* EuScSi2O7 [C2]: r²SCAN net magnetization 0.55 μ_B/atom
* HfTaSe4 [C2/m]: r2SCAN+rVV10 dNN(Ta–Se) 2.60 Å, dNN(Hf–Se) 2.65 Å